Relaxed structures from a DFT study of O on As's site near the interface of Al2O3 on As-terminated In0.5Ga0.5As(001)

They can include metastable forms and reference structures, such as a clean host or a free molecule. Learned potentials proposed many of the starting structures, and made any amorphous part.

A periodic cell (Al116As111Ga48H8In48O163, charge +1), relaxed in HSE06:
494
Lattice="11.849 11.7451 0 -11.849 11.7451 0 -0.5169 -0.4714 31.2563" pbc="T T T"
As 4.156 4.716 0.209
As -10.918 12.453 0.23
As 0.939 12.461 0.224
As -3.896 13.79 0.248
As 7.949 13.799 0.246
As 4.157 16.462 0.201
As -3.725 7.716 0.282
As -3.723 19.466 0.275
As -1.206 4.811 0.408
H 5.257 5.748 0.406
As -1.203 16.56 0.395
H 5.256 17.497 0.394
As 0.659 6.478 0.505
As 0.663 18.226 0.493
As -8.39 9.335 0.632
As 3.466 9.336 0.631
As 9.607 9.674 0.648
As -2.245 9.669 0.655
In -6.061 8.704 1.545
In 5.795 8.707 1.542
In -0.045 2.732 1.562
Ga -9.188 11.458 1.613
Ga 2.666 11.46 1.61
In -0.046 14.482 1.554
In -6.119 14.674 1.67
In 5.73 14.681 1.669
Ga -3.322 11.724 1.758
Ga 8.53 11.729 1.753
Ga 2.625 5.704 1.906
Ga -2.844 5.903 1.884
In -0.151 8.587 1.891
Ga 2.627 17.45 1.898
Ga -2.84 17.657 1.871
In -0.146 20.337 1.879
As -7.727 13.047 3.013
As 4.13 13.048 3.012
As -4.467 4.38 3.135
As -1.758 13.116 3.11
As 10.091 13.114 3.117
As -4.465 16.133 3.117
As 4.191 7.183 3.177
As -4.606 10.149 3.209
As 7.25 10.152 3.206
As 4.185 18.929 3.181
As 1.42 4.092 3.293
As 1.401 10.111 3.302
As 1.421 15.84 3.287
As 1.395 21.859 3.305
As -1.705 7.266 3.523
As -1.701 19.018 3.512
In -6.195 11.646 4.637
In 5.665 11.65 4.638
Ga 8.699 14.54 4.609
Ga -3.154 14.553 4.587
In 5.716 5.705 4.684
Ga 2.81 8.617 4.686
In -0.256 11.597 4.659
In 11.588 11.595 4.671
Ga -8.997 14.449 4.686
Ga 2.857 14.454 4.679
In 5.71 17.451 4.689
Ga 2.8 20.365 4.69
In -0.126 5.616 4.772
Ga -3.204 8.728 4.773
Ga 8.652 8.731 4.771
In -0.124 17.37 4.761
As -7.723 10.144 6.15
As 4.141 10.139 6.143
As -10.429 13.011 6.134
As 1.431 13.008 6.119
As -4.529 13.077 6.081
As 7.331 13.056 6.108
As -1.809 4.207 6.179
As 4.179 4.191 6.165
As 1.456 7.149 6.175
As -4.57 7.201 6.171
As -1.803 10.162 6.197
As 10.042 10.16 6.214
As 4.174 15.939 6.171
As -1.814 15.961 6.158
As -4.561 18.944 6.164
As 1.445 18.901 6.18
In -0.16 2.746 7.617
Ga -3.176 5.725 7.612
Ga 2.799 5.673 7.619
In -0.18 8.635 7.602
In -6.137 8.685 7.643
In 5.729 8.684 7.64
Ga -9.093 11.567 7.646
Ga -3.178 11.63 7.602
Ga 2.773 11.566 7.633
In -6.079 14.498 7.639
In -0.156 14.503 7.575
In 5.773 14.497 7.639
Ga 2.792 17.428 7.622
Ga -3.172 17.47 7.61
In -0.189 20.378 7.622
Ga 8.675 11.604 7.654
As -1.762 13.049 9.043
As 1.424 4.235 9.101
As -4.525 4.263 9.107
As -1.803 7.188 9.078
As 4.142 7.165 9.069
As -10.45 10.095 9.117
As 1.414 10.092 9.095
As 7.34 10.101 9.146
As -4.522 10.161 9.092
As -7.7 13.044 9.109
As 4.163 13.031 9.1
As 10.072 13.051 9.097
As -4.52 16.006 9.102
As 1.404 15.979 9.079
As -1.807 18.921 9.104
As 4.131 18.914 9.084
Ga -3.132 2.793 10.538
In -0.234 5.683 10.532
Ga 2.773 8.595 10.549
In -0.181 11.587 10.529
Ga -3.096 14.527 10.49
Ga 2.801 14.533 10.533
In -0.226 17.426 10.548
In 5.711 5.731 10.567
Ga -3.163 8.677 10.551
In -6.11 11.591 10.597
In 5.757 11.583 10.602
In 11.649 11.569 10.573
Ga -9.049 14.522 10.58
In 5.7 17.462 10.576
Ga -3.159 20.35 10.646
Ga 2.761 20.345 10.567
As -1.781 4.204 12.049
As 1.353 7.142 11.996
As -4.553 7.207 12.011
As -7.667 10.042 12.007
As 4.191 10.021 12
As -1.759 10.129 12.012
As -10.471 13.102 12.014
As -4.449 13.117 11.995
As 1.419 13.082 11.967
As 7.36 13.115 12.031
As -1.752 15.886 12.041
As 1.36 18.869 12.023
As 4.168 4.262 12.108
As 10.065 10.122 12.083
As 4.13 15.978 12.069
As -4.531 18.794 12.139
Ga -9.035 11.593 13.325
Ga 2.813 11.571 13.317
Ga -3.202 5.698 13.416
Ga -3.072 11.669 13.443
Ga 2.637 5.655 13.498
In -0.19 8.635 13.496
Ga 8.75 11.703 13.509
In -5.924 14.617 13.53
Ga 2.676 17.391 13.519
In -0.233 20.309 13.515
In -0.191 2.776 13.59
In -6.1 8.624 13.595
In 5.78 8.619 13.579
In -0.102 14.505 13.557
In 5.8 14.571 13.551
Ga -3.258 17.115 13.559
O -4.2 15.774 14.678
As -10.436 10.207 14.8
As 1.36 10.29 14.804
As -7.643 13.048 14.795
As 4.15 12.989 14.801
As -1.885 7.144 14.869
As 3.914 7.217 14.885
As 7.392 10.24 14.916
As -4.447 10.262 14.882
As -1.949 18.727 14.893
As -1.715 13.071 15.047
As 4.009 18.868 14.951
As -1.729 1.333 15.146
As 1.344 4.248 15.132
As -4.543 4.405 15.063
As 1.378 15.97 15.159
Ga -3.329 14.711 15.994
Ga -3.084 8.773 16.307
Ga -9.002 8.87 16.294
Ga 2.778 8.954 16.293
Ga -3.048 20.47 16.264
In -6.202 11.554 16.373
In 5.629 11.558 16.39
Ga -9.097 14.293 16.37
Ga 2.785 14.26 16.422
Ga -3.148 2.931 16.48
In -0.347 5.802 16.494
In -0.321 17.511 16.544
In -11.937 11.5 16.572
In -0.127 11.541 16.639
In 5.509 17.457 16.576
In 5.049 5.979 16.83
As -5.277 7.972 17.513
As 0.706 8.011 17.502
As 6.518 8.017 17.536
As 0.742 19.732 17.497
H -3.377 12.375 17.571
As -4.574 13.311 17.63
H 8.443 12.073 17.749
As -9.721 12.317 17.723
As -7.288 15.339 17.676
As 2.105 12.308 17.784
As 7.332 13.106 17.782
As 4.569 15.253 17.768
As -1.245 9.484 17.917
As -7.146 9.61 17.866
As 4.624 9.642 17.88
As -1.219 21.199 17.874
As -1.904 16.264 18.241
As -1.85 4.509 18.259
H 1.037 7.73 18.953
H 1.036 19.449 18.954
Al 3.036 3.959 19.437
Al 3.003 15.711 19.441
O 1.433 4.675 19.749
O 9.628 11.517 19.749
O -2.276 11.57 19.672
O 1.405 16.426 19.748
O -4.959 5.907 19.828
Al -0.188 15.53 19.846
O -4.965 17.677 19.832
O 0.016 1.971 19.944
Al -0.141 3.756 19.87
Al -4.925 7.849 19.909
Al 6.915 7.872 19.927
O -0.019 13.737 19.943
Al -3.205 5.722 19.981
Al -10.261 12.795 20.029
Al -3.201 17.493 19.971
Al 1.551 12.825 20.074
Al -4.409 13.551 20.115
O -4.899 9.619 20.187
O 6.945 9.649 20.183
Al 7.481 13.507 20.211
O -7.368 12.079 20.326
O 4.55 12.123 20.305
O -3.069 7.498 20.392
O -3.082 19.269 20.404
Al -1.423 1.067 20.503
O -2.697 2.35 20.525
O 3.838 5.183 20.544
Al -3.52 10.704 20.459
Al 8.348 10.693 20.517
Al -1.476 12.842 20.465
O -2.75 14.119 20.5
O -9.066 14.223 20.516
Al -6.237 10.813 20.58
Al 5.649 10.856 20.647
O 2.747 14.251 20.638
O 3.825 16.92 20.556
Al 4.506 13.734 20.748
O -5.802 14.532 20.707
O 6.109 14.557 20.709
O -4.748 11.949 20.809
Al -7.38 13.672 20.825
Al -6.368 5.755 20.873
Al 5.485 5.774 20.884
Al 2.145 5.853 21.037
O 7.149 11.932 20.969
Al 2.133 17.597 21.041
O -6.393 7.521 21.08
O 5.457 7.539 21.101
O -10.711 11.631 21.244
O 1.124 11.646 21.271
O 2.643 7.534 21.398
O 2.639 19.276 21.402
O -0.673 3.868 21.599
O -3.087 4.972 21.609
O 0.405 6.395 21.593
O -0.709 15.624 21.583
O -3.11 16.733 21.603
O 0.396 18.144 21.599
Al -2.016 8.279 21.65
Al -2.008 20.012 21.666
O -0.308 8.9 21.835
O -2.704 9.924 21.828
O -0.305 20.645 21.832
O 9.138 9.895 21.881
Al -2.497 3.335 22.021
Al -7.7 8.326 22.006
Al 4.14 8.345 22.014
O -7.101 10.04 22.007
O 4.743 10.061 22.02
Al -2.524 15.092 22.005
O -1.367 12.523 22.245
O -1.326 0.77 22.283
Al -11.199 10.416 22.346
O -5.596 5.14 22.401
Al 1.086 7.867 22.373
Al 0.648 10.415 22.351
O -5.614 16.882 22.404
Al 1.085 19.61 22.38
O 2.009 4.797 22.512
O -7.476 14.423 22.512
O 4.418 14.418 22.487
Al -5.683 15.083 22.457
Al 6.187 15.086 22.459
O 1.992 16.517 22.494
Al 0.201 5.006 22.636
O -4.064 14.324 22.639
O 7.806 14.311 22.644
Al 0.192 16.74 22.622
Al 2.72 14.956 22.737
Al 2.734 3.277 22.885
Al -3.917 5.908 22.921
Al -3.924 17.655 22.924
O -2.578 7.192 22.973
O -9.919 9.412 23.019
O 1.936 9.414 23.011
O -2.574 18.929 22.988
Al -2.116 10.893 23.183
Al 9.736 10.864 23.227
Al -0.417 1.873 23.336
O 1.259 2.463 23.343
Al -0.437 13.612 23.308
O 1.243 14.184 23.293
Al -7.052 10.986 23.569
Al 4.798 10.995 23.585
O -1.732 3.022 23.678
O -7.741 7.73 23.71
O 4.102 7.737 23.715
O -5.956 12.516 23.714
O 5.896 12.507 23.746
O -1.753 14.761 23.661
O -0.445 10.762 23.79
O -0.436 22.479 23.809
O -3.38 11.791 23.994
O 8.475 11.784 24.016
Al -4.376 13.25 24.006
Al 7.475 13.243 24.016
O 1.235 7.323 24.076
O -8.299 12.269 24.13
O 3.544 12.272 24.114
O 1.24 19.055 24.078
O -4.758 7.06 24.232
O 7.086 7.065 24.228
O -0.39 5.187 24.326
O -5.742 14.909 24.309
O 6.125 14.907 24.307
O -0.399 16.924 24.311
O -3.524 4.869 24.386
O -5.713 10.038 24.366
O 6.131 10.024 24.376
Al 4.641 13.698 24.431
O -3.537 16.613 24.388
Al -9.267 8.579 24.549
O -2.799 9.459 24.484
O 9.047 9.455 24.521
Al -7.198 13.683 24.46
Al -3.041 7.738 24.611
Al 2.579 8.589 24.55
O 3.228 15.049 24.603
Al -3.045 19.478 24.622
O 3.243 3.317 24.665
Al -6.457 7.186 24.779
Al 5.391 7.197 24.781
O -8.078 9.973 24.839
O 3.765 9.981 24.845
Al -1.881 4.306 24.906
Al -4.127 10.466 24.944
Al -1.888 16.046 24.891
O -0.02 1.39 25.002
Al 7.711 10.465 24.96
O -0.031 13.156 24.985
Al -5.166 4.643 25.098
Al -5.174 16.385 25.105
Al 1.527 14.14 25.195
Al 1.515 2.373 25.251
O 5.111 5.494 25.271
Al 0.811 6.135 25.32
O 5.112 17.227 25.255
Al 0.823 17.843 25.31
Al -11.977 11.452 25.392
Al -0.129 11.473 25.377
Al -8.817 11.444 25.675
Al 3.022 11.459 25.664
Al 3.607 4.637 25.846
O -3.952 13.418 25.801
O 7.899 13.42 25.809
Al 3.598 16.361 25.799
O 2.459 5.901 25.945
O -2.263 7.007 25.945
O -10.488 10.743 25.932
O 1.353 10.745 25.916
O 2.478 17.65 25.93
Al -6.518 9.849 25.981
Al 5.32 9.854 25.993
O -2.273 18.739 25.954
O 0.992 15.43 26.229
O 0.98 3.657 26.275
O -6.515 8.093 26.308
O 5.327 8.096 26.313
O 2.227 8.44 26.304
O -9.375 13.039 26.297
O 2.459 13.054 26.271
O -6.895 13.712 26.272
O 4.943 13.729 26.254
O 2.234 20.186 26.306
O -1.987 15.205 26.438
O -1.986 3.459 26.45
O -1.517 11.799 26.472
O 10.33 11.795 26.482
Al -2.324 1.672 26.604
O -4.719 10.243 26.58
O 7.111 10.254 26.594
Al -2.32 13.419 26.593
O 6.82 15.852 26.746
Al -5.284 14.082 26.769
Al 6.556 14.09 26.759
O -5.036 15.844 26.751
O 0.297 6.726 26.914
O -7.421 11.103 26.873
O 4.414 11.118 26.872
O 0.305 18.457 26.898
Al -1.251 19.297 27.238
Al -1.268 7.564 27.253
O -0.698 9.259 27.267
Al 1.14 9.56 27.33
O -0.698 20.998 27.262
Al 1.143 21.299 27.335
O 3.511 15.604 27.441
O 3.522 3.855 27.468
Al 2.146 6.993 27.474
Al 3.5 13.785 27.526
Al 2.154 18.732 27.461
Al -8.342 13.779 27.551
Al 1.108 3.648 28.004
Al -6.638 7.618 28.043
Al 5.21 7.617 28.046
Al -1.206 10.837 27.981
Al 10.634 10.827 27.988
Al 1.116 15.403 27.965
O 3.835 6.524 28.242
Al -4.138 10.012 28.244
O 3.839 18.272 28.239
Al -2.155 3.708 28.308
Al -5.09 4.852 28.343
Al 7.694 10.019 28.257
Al -2.15 15.454 28.297
O -2.471 1.934 28.371
O -5.255 6.586 28.429
O 6.589 6.579 28.428
O -3.426 8.459 28.377
O 8.398 8.466 28.389
O -11.374 11.123 28.374
O 0.483 11.134 28.363
O -2.466 13.679 28.36
O -4.938 13.771 28.432
O 6.903 13.775 28.423
Al -5.088 16.591 28.351
O 1.867 2.124 28.634
O 1.79 8.458 28.646
Al -7.084 11.209 28.637
Al 4.757 11.227 28.635
O 1.861 13.877 28.61
O 1.788 20.192 28.646
O -0.495 4.099 28.695
O 1.685 5.287 28.713
O -2.785 11.114 28.708
O 9.053 11.116 28.711
O -0.488 15.848 28.668
O -3.379 16.659 28.75
O 1.69 17.035 28.695
O -3.384 4.914 28.757
O -1.504 6.753 28.835
O -7.134 9.155 28.781
O 4.714 9.158 28.775
O -1.5 18.502 28.825
O -7.38 13.074 28.902
O 4.458 13.088 28.887
Al 3.619 4.894 28.986
O -5.285 11.166 28.992
O 6.551 11.178 29.002
Al 3.619 16.637 28.964
Al -3.405 6.856 29.105
Al -3.404 18.603 29.096
O -8.858 11.035 29.182
O 2.993 11.044 29.189
Al -3.844 12.542 29.198
Al 7.997 12.551 29.197
O -6.413 15.838 29.225
O 5.427 15.845 29.207
Al -0.084 5.73 29.348
Al 1.566 12.205 29.345
Al -0.079 17.474 29.335
Al -10.286 12.192 29.354
Al -8.779 9.273 29.578
Al 3.073 9.282 29.578
Al -6.17 14.095 29.701
Al 5.67 14.103 29.69
H -2.359 9.417 30.479
H -2.357 21.166 30.472

A periodic cell (Al116As111Ga48H8In48O163, net moment 1 μB), relaxed in HSE06:
494
Lattice="11.849 11.7451 0 -11.849 11.7451 0 -0.5169 -0.4714 31.2563" pbc="T T T"
As 4.164 4.718 0.213
As 0.921 12.444 0.214
As -10.923 12.464 0.23
As 7.946 13.822 0.224
As 4.155 16.467 0.202
As -3.719 7.736 0.27
As -3.882 13.791 0.252
As -3.733 19.468 0.277
As -1.208 4.817 0.4
H 5.266 5.746 0.421
As -1.21 16.556 0.398
H 5.253 17.503 0.398
As 0.663 6.479 0.512
As 0.652 18.227 0.494
As 3.46 9.335 0.615
As 9.599 9.678 0.643
As -8.407 9.334 0.652
As -2.237 9.683 0.651
In -6.066 8.711 1.541
In 5.784 8.709 1.54
In -0.05 14.473 1.549
In -0.056 2.738 1.561
Ga -9.201 11.463 1.621
Ga 2.659 11.456 1.599
Ga 8.52 11.738 1.735
In -6.121 14.668 1.667
In 5.73 14.678 1.653
Ga -3.319 11.729 1.761
Ga 2.627 5.7 1.907
Ga -2.849 5.91 1.87
In -0.15 8.591 1.888
Ga 2.618 17.453 1.895
Ga -2.849 17.652 1.871
In -0.159 20.334 1.88
As -7.733 13.045 3.011
As 4.122 13.05 2.995
As -4.475 4.386 3.117
As -1.758 13.116 3.114
As 10.077 13.116 3.105
As -4.472 16.128 3.115
As 4.187 7.184 3.175
As -4.609 10.151 3.204
As 7.243 10.159 3.194
As 4.179 18.928 3.175
As 1.414 4.091 3.289
As 1.4 10.114 3.297
As 1.414 15.837 3.279
As 1.379 21.859 3.304
As -1.712 7.268 3.512
As -1.712 19.016 3.51
In -6.202 11.642 4.636
In 5.655 11.653 4.626
Ga 8.684 14.544 4.591
Ga -3.16 14.551 4.589
In 5.709 5.702 4.681
Ga 2.804 8.618 4.682
In -0.258 11.594 4.66
In 11.57 11.595 4.664
Ga -9.007 14.445 4.683
Ga 2.851 14.452 4.671
In 5.702 17.447 4.681
Ga 2.79 20.363 4.682
In -0.137 5.616 4.763
Ga -3.211 8.724 4.768
Ga 8.64 8.732 4.764
In -0.132 17.366 4.757
As -7.733 10.137 6.141
As 4.134 10.142 6.132
As -10.442 13.006 6.124
As 1.427 13.009 6.114
As -4.536 13.074 6.076
As 7.319 13.064 6.091
As -1.823 4.202 6.16
As 4.17 4.188 6.157
As -4.579 7.195 6.16
As 1.444 7.15 6.16
As -1.81 10.157 6.19
As 10.03 10.16 6.206
As 4.167 15.936 6.162
As -1.821 15.96 6.155
As -4.57 18.944 6.157
As 1.438 18.899 6.171
In -0.179 2.742 7.601
Ga -3.186 5.715 7.6
Ga 2.784 5.672 7.603
In -0.188 8.631 7.597
In -6.15 8.675 7.634
In 5.72 8.687 7.629
Ga -9.105 11.561 7.637
Ga -3.185 11.621 7.597
Ga 2.767 11.566 7.628
Ga 8.664 11.613 7.638
In -6.09 14.493 7.635
In -0.163 14.5 7.574
In 5.763 14.495 7.634
Ga 2.783 17.424 7.616
Ga -3.182 17.469 7.608
In -0.198 20.376 7.613
As 4.125 7.169 9.046
As -1.771 13.043 9.033
As 1.404 4.231 9.074
As -4.536 4.26 9.101
As -1.81 7.171 9.059
As -10.461 10.09 9.109
As -4.532 10.146 9.073
As 1.406 10.092 9.084
As 7.329 10.116 9.123
As -7.714 13.033 9.094
As 4.154 13.032 9.095
As 10.063 13.046 9.088
As -4.529 16 9.092
As 1.396 15.98 9.073
As -1.813 18.921 9.093
As 4.119 18.908 9.079
Ga -3.14 2.791 10.531
Ga 2.776 2.774 10.55
In -0.238 5.678 10.524
In 5.688 5.729 10.539
Ga 2.764 8.595 10.537
Ga -3.17 8.657 10.529
In -0.19 11.582 10.525
Ga -3.112 14.511 10.487
Ga 2.787 14.53 10.533
In -0.239 17.418 10.546
Ga 8.682 8.625 10.616
In -6.116 11.578 10.58
In 5.751 11.586 10.596
In 11.642 11.565 10.572
In 5.687 17.457 10.578
Ga 2.746 20.338 10.568
As -1.785 4.198 12.04
As 1.349 7.138 11.985
As -4.564 7.202 12.003
As -7.678 10.037 11.994
As 4.181 10.026 11.987
As -1.77 10.103 11.979
As -10.474 13.097 12.003
As -4.47 13.093 11.971
As 1.402 13.087 11.964
As 7.352 13.116 12.028
As -1.769 15.885 12.023
As 1.343 18.865 12.024
As 4.133 4.253 12.055
As 10.06 10.117 12.077
As 4.114 15.976 12.072
As -4.559 18.839 12.075
Ga -9.03 11.596 13.326
Ga 2.804 11.575 13.307
Ga -3.206 5.694 13.405
Ga -3.068 11.649 13.416
Ga 2.64 5.647 13.477
In -0.196 8.634 13.478
Ga 8.745 11.699 13.503
In -5.947 14.64 13.471
Ga -3.335 17.142 13.466
Ga 2.649 17.38 13.53
In -0.256 20.293 13.531
In -0.19 2.773 13.584
In -6.113 8.624 13.591
In 5.767 8.626 13.569
In -0.153 14.472 13.568
In 5.788 14.57 13.554
O -4.383 15.844 14.463
As -10.439 10.205 14.788
As 1.371 10.272 14.789
As -7.622 13.04 14.777
As 4.142 12.986 14.804
As -1.885 7.138 14.853
As 3.928 7.196 14.879
As 7.386 10.236 14.911
As -4.458 10.257 14.864
As -1.985 18.693 14.872
As 3.994 18.869 14.946
As -1.783 13.049 15.018
As -1.729 1.33 15.142
As 1.355 4.242 15.121
As -4.548 4.407 15.059
As 1.34 15.954 15.157
Ga -3.326 14.951 15.898
Ga -3.051 20.451 16.245
Ga -3.089 8.773 16.282
Ga -9.008 8.876 16.298
Ga 2.789 8.942 16.284
In -6.155 11.587 16.399
In 5.628 11.554 16.392
Ga -9.075 14.278 16.351
Ga 2.762 14.258 16.424
Ga -3.15 2.931 16.472
In -0.333 5.807 16.476
In -11.93 11.494 16.57
In -0.155 11.552 16.567
In -0.374 17.483 16.558
In 5.503 17.471 16.57
In 5.095 5.95 16.807
As -5.276 7.979 17.52
As 0.701 8.021 17.491
As 6.532 8.004 17.546
H -3.322 12.466 17.514
As 0.73 19.718 17.467
As -4.543 13.37 17.582
As -9.71 12.314 17.721
As -7.277 15.321 17.674
H 8.445 12.081 17.761
As 2.077 12.29 17.763
As 7.333 13.113 17.791
As 4.563 15.265 17.754
As -1.252 9.496 17.88
As -7.143 9.626 17.862
As 4.633 9.627 17.878
As -1.226 21.189 17.851
As -1.828 4.523 18.253
As -1.855 16.301 18.369
H 1.018 7.731 18.944
H 1.017 19.433 18.926
Al 3.063 3.97 19.437
Al 3.033 15.728 19.455
O 1.461 4.686 19.749
O -2.246 11.601 19.697
O -4.923 5.927 19.832
O 9.656 11.522 19.756
O 1.453 16.461 19.794
O 0.038 1.981 19.928
Al -0.115 3.766 19.863
Al -4.905 7.863 19.916
Al 6.943 7.876 19.941
O 0.007 13.797 19.926
Al -0.147 15.602 19.916
O -4.912 17.687 19.871
Al -3.162 5.757 19.97
Al -10.237 12.809 20.026
Al -4.417 13.568 20.043
Al -3.139 17.519 20.028
Al 1.551 12.837 20.055
O -4.884 9.631 20.192
O 6.964 9.66 20.182
Al 7.497 13.522 20.224
O -7.369 12.089 20.331
O 4.564 12.127 20.324
O -3.055 7.532 20.429
Al -3.515 10.727 20.435
Al -1.477 12.943 20.386
O -3.069 19.302 20.447
Al -1.398 1.079 20.5
O -2.675 2.356 20.528
O 3.874 5.194 20.54
Al 8.369 10.703 20.517
O -9.045 14.243 20.54
O -2.776 14.173 20.493
Al -6.233 10.824 20.566
O 2.767 14.253 20.609
O 3.858 16.931 20.581
Al 5.671 10.865 20.651
O -5.779 14.547 20.714
O 6.116 14.561 20.722
O -4.74 11.97 20.787
Al -7.355 13.683 20.823
Al 4.512 13.74 20.76
Al -6.336 5.765 20.866
Al 5.523 5.774 20.898
Al 2.182 5.862 21.037
O 7.17 11.941 20.971
O -6.368 7.527 21.1
O 5.481 7.543 21.112
Al 2.165 17.616 21.068
O -10.7 11.655 21.247
O 1.081 11.655 21.249
O 2.662 7.548 21.401
O 2.653 19.298 21.413
O -0.632 3.851 21.6
O -3.031 4.97 21.576
O 0.44 6.379 21.602
O 0.407 18.156 21.622
Al -2.063 8.318 21.739
O -0.638 15.565 21.694
O -3.067 16.744 21.665
Al -1.994 20.042 21.695
O -0.291 20.673 21.833
O -0.327 8.874 21.858
O 9.15 9.925 21.899
O -2.705 9.996 21.861
Al -2.46 3.335 22.031
Al -7.681 8.335 22.018
Al 4.166 8.354 22.013
O -7.087 10.047 22.006
O 4.765 10.073 22.027
Al -2.533 15.085 22.042
O -1.377 12.687 22.2
O -1.308 0.795 22.287
Al -11.19 10.444 22.35
Al 0.647 10.402 22.325
O -5.563 5.145 22.386
Al 1.093 7.858 22.378
O -5.587 16.876 22.425
Al 1.094 19.64 22.379
O 2.066 4.802 22.509
O -7.438 14.403 22.522
O 4.425 14.45 22.498
Al -5.652 15.072 22.472
Al 6.199 15.09 22.476
O 2.025 16.569 22.544
Al 0.257 4.978 22.634
O 7.826 14.329 22.64
O -4.046 14.288 22.68
Al 0.219 16.779 22.677
Al 2.756 15.014 22.793
Al 2.77 3.268 22.866
Al -3.891 5.837 22.885
O -2.711 7.211 23.019
O -9.909 9.442 23.021
O 1.93 9.423 23.004
Al -2.057 11.183 22.986
Al -3.907 17.682 22.957
O -2.54 18.953 23.018
Al 9.751 10.909 23.23
Al -0.393 1.9 23.34
O 1.283 2.488 23.338
Al -0.403 13.76 23.269
O 1.291 14.216 23.302
Al -7.033 10.975 23.577
Al 4.819 11.033 23.583
O -1.696 3.047 23.695
O -7.756 7.744 23.728
O 4.121 7.749 23.715
O -0.493 10.806 23.712
O -5.935 12.486 23.748
O 5.919 12.565 23.749
O -1.775 14.799 23.718
O -0.424 22.505 23.813
O -3.352 11.716 24.011
O 8.495 11.825 24.031
Al -4.353 13.196 24.034
Al 7.504 13.29 24.029
O 1.267 7.329 24.082
O -8.286 12.272 24.134
O 3.571 12.3 24.125
O 1.22 19.105 24.087
O 7.1 7.124 24.209
O -3.475 4.827 24.331
O -0.329 5.186 24.313
O -5.735 14.9 24.324
O 6.141 14.982 24.325
O -5.705 9.988 24.364
O 6.148 10.08 24.38
O -3.543 16.65 24.433
O -0.397 16.957 24.357
O -4.831 6.81 24.455
Al 2.597 8.602 24.54
O 9.064 9.494 24.534
Al -7.178 13.676 24.466
Al 4.664 13.739 24.453
Al -9.28 8.618 24.559
O 3.228 15.053 24.634
Al -3.038 19.52 24.634
O 3.269 3.32 24.663
Al 5.411 7.208 24.778
Al -3.096 7.551 24.752
O -2.861 9.231 24.786
O 3.778 9.997 24.829
Al -1.847 4.367 24.931
Al -6.551 7.166 24.86
O -8.072 9.988 24.851
O -0.028 13.167 24.924
Al -1.895 16.082 24.937
O 0.018 1.411 25.001
Al -4.097 10.361 24.955
Al 7.73 10.505 24.971
Al -5.166 4.81 25.064
Al -5.168 16.363 25.124
Al 1.547 2.398 25.247
Al 1.533 14.121 25.206
O 5.143 5.505 25.277
Al 0.859 6.122 25.317
Al -0.145 11.484 25.313
O 5.006 17.218 25.301
Al 0.786 17.932 25.337
Al -11.963 11.48 25.395
Al -8.81 11.46 25.684
Al 3.023 11.459 25.652
Al 3.638 4.638 25.846
O -3.925 13.407 25.807
O 7.914 13.468 25.812
Al 3.531 16.359 25.841
O 2.509 5.917 25.943
O 1.333 10.743 25.862
O -10.481 10.754 25.934
O -2.19 6.727 25.97
Al -6.515 9.869 25.993
Al 5.333 9.873 25.988
O 2.417 17.656 25.966
O -2.281 18.777 25.974
O 1.017 3.686 26.274
O 5.343 8.113 26.308
O 2.258 8.46 26.296
O 2.462 13.038 26.286
O -9.362 13.056 26.303
O -6.878 13.696 26.28
O 4.949 13.777 26.27
O 0.991 15.385 26.259
O 2.221 20.194 26.315
O -6.554 8.117 26.353
O -1.954 3.486 26.462
O -1.488 11.813 26.46
O 10.345 11.837 26.484
O -1.989 15.219 26.472
Al -2.312 1.713 26.604
O -4.77 10.3 26.593
O 7.125 10.263 26.599
Al -2.298 13.426 26.607
O -5.008 4.207 26.713
Al 6.569 14.193 26.718
Al -5.266 14.061 26.776
O -5.031 15.826 26.768
O 0.35 6.72 26.912
O -7.44 11.102 26.898
O 4.418 11.128 26.867
O 0.275 18.504 26.938
Al -1.24 7.508 27.231
O -0.695 9.22 27.231
Al 1.139 9.556 27.301
Al -1.288 19.345 27.278
O -0.706 21.036 27.282
Al 1.139 21.32 27.344
O 3.56 3.86 27.469
Al 2.18 7.011 27.464
Al 3.498 13.782 27.539
O 3.462 15.602 27.482
Al 2.135 18.748 27.492
Al -8.32 13.784 27.557
Al -1.201 10.804 27.938
Al 1.123 3.659 28.006
Al 5.228 7.63 28.04
Al 10.643 10.874 27.992
Al 1.126 15.398 27.988
Al -6.657 7.64 28.084
O 3.856 6.534 28.247
Al -4.136 10.007 28.222
Al -2.143 3.742 28.31
Al -5.087 4.894 28.333
O -3.406 8.449 28.31
Al 7.707 10.038 28.26
O 0.489 11.098 28.342
Al -2.146 15.449 28.329
O 3.823 18.288 28.261
O -2.465 1.965 28.374
O 6.605 6.584 28.419
O 8.414 8.48 28.394
O -11.362 11.157 28.373
O -2.45 13.67 28.377
O -4.922 13.75 28.437
O 6.908 13.83 28.385
Al -5.078 16.592 28.357
O -5.265 6.622 28.457
O 1.887 2.14 28.64
O 1.805 8.463 28.63
Al 4.766 11.243 28.629
O 1.854 13.858 28.628
O -0.477 4.112 28.701
O 1.714 5.281 28.726
O -2.774 11.1 28.678
O 9.058 11.147 28.707
Al -7.077 11.206 28.66
O -0.482 15.851 28.688
O 1.677 17.056 28.709
O 1.782 20.22 28.661
O -3.38 4.946 28.759
O -1.472 6.759 28.843
O -7.145 9.174 28.826
O 4.731 9.17 28.771
O -3.376 16.659 28.768
O -7.364 13.078 28.913
O 4.469 13.098 28.893
O -1.516 18.515 28.851
Al 3.632 4.899 28.988
O -5.272 11.148 29.02
O 6.56 11.206 28.991
Al 3.614 16.652 28.983
Al -3.384 6.872 29.101
Al -3.41 18.611 29.109
O -8.853 11.056 29.217
O 3.002 11.051 29.184
Al -3.83 12.522 29.203
Al 7.994 12.591 29.166
O -6.393 15.839 29.24
O 5.427 15.873 29.188
Al 1.555 12.185 29.336
Al -0.085 17.486 29.333
Al -0.053 5.737 29.359
Al -10.275 12.214 29.365
Al -8.794 9.297 29.607
Al 3.083 9.289 29.564
Al -6.149 14.094 29.706
Al 5.683 14.131 29.663
H -2.352 9.44 30.476
H -2.358 21.162 30.468
